Q: What does PBEsol give for amorphous Co35W65 (melt-quenched, begun with parallel moments) (remark: not fully relaxed; a learned potential made the glass)?
A: The minimum Co–Co pair distance r_min is 2.23 Å, the shortest Co–W nearest-neighbor distance is 2.21 Å and the minimum W–W pair distance r_min is 2.41 Å.